- ZrO2:Y (Pca2₁, 6.25% cation-site substitution, 1.56% of O sites vacant for charge balance), one Zr30Y2O63 quasi-random supercell as a single-domain (001) film, equibiaxial strain of -3%, Voigt axes set with 1 on the long axis and 3 on the polarization vector counted from the fluorite structure: r2SCAN+rVV10 (remark: not checked against measurements) piezoelectric coefficient e31 -0.16 C/m2, piezoelectric coefficient e32 -2.24 C/m2, piezoelectric coefficient e15 0.10 C/m2, piezoelectric coefficient e24 0.89 C/m2
- polar orthorhombic ZrO2 (space group Pca2₁), monodomain (101) film at a biaxial strain of +3%, Voigt axes set with 1 on the long axis and 3 on the polarization vector counted from the fluorite structure: r2SCAN+rVV10 (remark: not checked against measurements) piezoelectric coefficient e31 -4.16 C/m2, piezoelectric coefficient e32 -2.83 C/m2, piezoelectric coefficient e15 -0.36 C/m2, piezoelectric coefficient e24 0.82 C/m2
- ZrO2:La (Pca2₁, 6.25% cation-site substitution, 1.56% of O sites vacant for charge balance), one Zr30La2O63 quasi-random supercell as a single-domain (001) film, equibiaxial strain of -3%, Voigt axes set with 1 on the long axis and 3 on the polarization vector counted from the fluorite structure: LDA (remark: not checked against measurements) piezoelectric coefficient e31 0.03 C/m2, piezoelectric coefficient e32 -1.86 C/m2, piezoelectric coefficient e15 0.15 C/m2, piezoelectric coefficient e24 0.91 C/m2
- polar orthorhombic (Pca21) Hf0.5Zr0.5O2 with Dy on 18.8% of the cation sites and compensating vacancies on 4.69% of the O sites, stress-free, one quasi-random Hf13Zr13Dy6O61 cell, single domain, axis 1 the long one and 3 along the polarization as counted from fluorite: LDA (remark: not checked against measurements; the polar phase is strongly distorted; a more distorted form of the stress-free polar phase is lower) piezoelectric coefficient e31 2.97 C/m2, piezoelectric coefficient e32 0.48 C/m2, piezoelectric coefficient e15 0.48 C/m2, piezoelectric coefficient e24 0.77 C/m2
- ZrO2:Al (Pca2₁, 6.25% cation-site substitution, 1.56% of O sites vacant for charge balance), one Zr30Al2O63 quasi-random supercell as a single-domain (001) film, equibiaxial strain of -2%, Voigt axes set with 1 on the long axis and 3 on the polarization vector counted from the fluorite structure: r2SCAN+rVV10 (remark: not checked against measurements) piezoelectric coefficient e31 -0.59 C/m2, piezoelectric coefficient e32 -1.84 C/m2, piezoelectric coefficient e15 -0.06 C/m2, piezoelectric coefficient e24 1.03 C/m2
- ZrO2:Sc (Pca2₁, 6.25% cation-site substitution, 1.56% of O sites vacant for charge balance), one Zr30Sc2O63 quasi-random supercell as a single-domain (001) film, equibiaxial strain of -2%, Voigt axes set with 1 on the long axis and 3 on the polarization vector counted from the fluorite structure: r2SCAN+rVV10 (remark: not checked against measurements) piezoelectric coefficient e31 -0.53 C/m2, piezoelectric coefficient e32 -1.87 C/m2, piezoelectric coefficient e15 -0.01 C/m2, piezoelectric coefficient e24 0.86 C/m2
- polar orthorhombic (Pca21) Hf0.5Zr0.5O2 with Al on 12.5% of the cation sites and Nb on 12.5% of the cation sites, stress-free, one quasi-random Hf12Zr12Al4Nb4O64 cell, single domain, axis 1 the long one and 3 along the polarization as counted from fluorite: r2SCAN+rVV10 (remark: not checked against measurements) piezoelectric coefficient e31 -3.47 C/m2, piezoelectric coefficient e32 -2.13 C/m2, piezoelectric coefficient e15 -0.61 C/m2, piezoelectric coefficient e24 0.57 C/m2
- HfO2:Y (Pca2₁, 6.25% cation-site substitution, 1.56% of O sites vacant for charge balance), one Hf30Y2O63 quasi-random supercell as a single-domain (001) film, equibiaxial strain of -3%, Voigt axes set with 1 on the long axis and 3 on the polarization vector counted from the fluorite structure: LDA (remark: not checked against measurements) piezoelectric coefficient e31 -0.30 C/m2, piezoelectric coefficient e32 -1.57 C/m2, piezoelectric coefficient e15 0.14 C/m2, piezoelectric coefficient e24 0.90 C/m2